Calculated properties

* ordered W0.5Mo0.5S2, sheet: PBE mean NN distance 2.414 Å, distance between the outermost atomic planes 3.133 Å, a 3.187 Å, b-axis length 5.521 Å, average nearest-neighbor distance at the 3-coordinate S site 2.416 Å
* rhombohedral BrCs2F (space group R-3m, #166), using the Cs2FCl cell parameters: PBE mean NN distance 3.197 Å, average nearest-neighbor distance at the 6-coordinate Br site 3.522 Å
* BiSbSnTe4, sheet, strained -3% along both in-plane axes: PBE mean NN distance 3.074 Å, distance between the outermost atomic planes 11.55 Å, smallest first-neighbour distance of bismuth 3.046 Å, d_max from Bi to its first coordination shell 3.275 Å
* orthorhombic ordered Ge0.25Si0.75 (space group Pmc21, #26), sheared by +2.25% between the [001] and [100] axes: r²SCAN mean NN distance 2.358 Å, smallest first-neighbour distance of germanium 2.385 Å, d_max from Ge to its first coordination shell 2.412 Å